Within rev-vdW-DF2, the band of the antisymmetric N-C stretch of CH3 bonded to N (mixed with the antisymmetric Si-O stretch of O bonded to two Si; the lower in wavenumber of 2 such; one mode per cell) at the reacting site after the step O-H* + SiMe2(NMe2)2 → O-SiMe(NMe2)2* + CH4 on amorphous SiO₂ with 4.1 OH/nm² (1.5 nm² cell) (remark: one small patch, and a learned potential made the glass; the product may have lower forms) is found to have a mean length of the stretching bonds of 1.478 Å.
Within rev-vdW-DF2, the band of the Hf-N stretch of NH bonded to Hf and Si (one mode per cell) at the reacting site after the step N-H* + HfCl4 → N-HfCl3* + HCl on Si(100)-(2×1) surface made up of H–Si–Si–NH₂ dimers with all NH₂ groups on one side of the row (1.2 nm² cell) (remark: the product may have lower forms) is found to have a mean length of the stretching bonds of 2.008 Å.